Calculated properties

scandium dioxide [No. 12]
functional: r2SCAN
calculated band gap Eg: 4.0 eV

B4 magnesium monosulfide
functional: r2SCAN
D_calc: 2.07 g/cm^3
energy relative to competing phases: 20 meV/atom
cohesion energy: 3.98 eV atom⁻¹
observed: MgS (Fm-3m): cohesive energy = 185 kcal/mol, or 4.01 eV per atom (298 K); MgS (cubic, Fm-3m): density = 2.68 g/cm³ (298 K)

Zr5Sn3O [No. 193]
functional: r2SCAN
minimum over directions of the r2SCAN phonon-limited resistivity ρ at 300 K: 36.90 μΩ cm

ScTaN2 [No. 194], (0001)-oriented surface
functional: r2SCAN
electron work function: 3.5 eV

Sr5Ta2O10 [No. 4]
functional: DD-r2SCANH with spin-orbit coupling
lowest direct band-to-band transition energy minus band gap in DD-r2SCANH: 0.02 eV

La3GdO [No. 221], temperature: 300, mass of: O, mass: 64.0
functional: Boltzmann equation in r2SCAN, with O's mass set to 64
mean relative phonon linewidth at 300 K (BTE, r2SCAN, one element's mass changed): 1.40 %
wave-like tunneling fraction of the lattice thermal conductivity at 300 K from the Boltzmann transport equation in r2SCAN with the mass of one element altered: 2.00 %
four-phonon scattering fraction for heat-carrying modes at 300 K from the Boltzmann transport equation with r2SCAN and an altered atomic mass for one element: 10.0 %
phonon mean free path at 50% cumulative lattice thermal conductivity at 300 K (BTE, r2SCAN, one element's mass changed): 20.6 nm

Pt5Ge [No. 12]
functional: anisotropic Eliashberg theory in r2SCAN
superconducting transition temperature from anisotropic Eliashberg theory with the r2SCAN functional: 0.0 K

BN [P63/mmc]
functional: r2SCAN+rVV10
total magnetic moment per atom: 0.0 Bohr magnetons per atom

Li2Nb4O11 [No. 167]
functional: r2SCANh
V/N: 12 A^3/atom

ZrSnO4 [No. 65]
functional: r2SCAN+rVV10
lattice contribution to the thermal conductivity along a at 300 K (Boltzmann transport, r2SCAN functional): 25.02 W/m·K
lattice thermal conductivity along the b axis at 300 K (BTE, r2SCAN): 26.44 W/m·K
lattice contribution to the c-axis thermal conductivity at 300 K from Boltzmann transport theory at the r2SCAN level: 40.00 W/m·K
phonon mean free path at 50% cumulative lattice thermal conductivity at 300 K (BTE, r2SCAN): 62.4 nm
average lattice thermal conductivity κL at 300 K without isotope scattering (Boltzmann transport equation, r2SCAN): 31.37 W/m·K
r2SCAN BTE 4ph share of heat-carrying phonon scattering at T = 300 K: 3.8 %

La(CN2)F [No. 63]
functional: strained cells' stresses (r2SCAN)
longitudinal (P-wave) modulus fed into AMSET: 160 GPa

Al2CS [No. 122]
functional: r2SCAN's bands fitted to HSE06's (with spin-orbit coupling)
energy gap Eg of the band structure used, at the HSE06+SOC level: 2.51 eV

Ba3CaGa3 [P63/mmc], (11-21) surface
functional: r2SCAN
remark: perhaps lowered by a distortion
specific surface energy: 0.6 J m-2

La2Al7 [No. 164], (11-21)-oriented surface
functional: r2SCAN
electron work function: 3.8 eV

ordered Ga1.5Al0.5O3 [No. 148], (0001)-oriented surface
functional: r2SCAN
ionization potential: 6.9 eV

silver orthosilicate [No. 86]
functional: G0W0 from r2SCAN
G₀W₀ conduction-band complexity factor: 1
G0W0 electron effective mass along the lightest direction: 0.70 m_e
G0W0 electron effective mass along the heaviest direction: 1.12 m_e
assured electron Fermi-surface complexity factor Nv*K* at the G₀W₀ level: 1
assured electron density-of-states effective mass (G0W0): 0.80 m_e